- FeCoPd6 (P4/mmm): PBEsol volume per atom 14 Å^3/atom
- GeTe2 (I-42d): PBEsol volume per atom 32 Å^3/atom
- Ca6In2O (Fm-3m), -1% biaxial strain in the (110) plane: r2SCAN volume per atom 27 Å^3/atom
- TiMoS2Te2 (P-6m2): rev-vdW-DF2 volume per atom 22 Å^3/atom
- InAl3PSb3 (R3m): PBEsol volume per atom 28 Å^3/atom
- CdPbO2 (Pmm2), P = 8 GPa: HSE06+D3 volume per atom 15 Å^3/atom
- AgLiZnGeTe4 (I-4): PET-OMAD-S (machine-learned potential) volume per atom 29 Å^3/atom
- SiGeC2 (P3m1): MS0 volume per atom 11 Å^3/atom
- Cs2AuBi (Cmcm), under biaxial strain of +3% in the (001) plane: PET-OMat-S (machine-learned potential) volume per atom 48 Å^3/atom
- Ti2RuNi2Pt5 (P4/mmm): r2SCAN+rVV10 volume per atom 14 Å^3/atom
- Li4HF3 (Pm-3m), -1.5% strain applied along the [111] axis: r2SCAN volume per atom 8 Å^3/atom
- Ti2TaAl (P4/mmm): LDA volume per atom 16 Å^3/atom